* bare CoSi2(111), ending in a Si-Co-Si trilayer, surface Si atom (bonded to 3 Co and 2 Si, and to Cl and Ti of the adsorbate; 0.1 Å below the adsorbate-free surface's top heavy atom) beside reacted TiCl4 (split into Cl3Ti (on Co and Si) and Cl (on Co and Si)), coverage 0.91 per nm²: r²SCAN+rVV10 (remark: other products may be lower) smallest bonded Si–Co distance 2.21 Å, longest Si–Co bond length 2.28 Å, shortest Si–Si bond length 2.53 Å, Si-Si bond length (max) 2.54 Å, Si–Cl(ads) bond length 2.22 Å, Si–Ti(ads) bond length 2.65 Å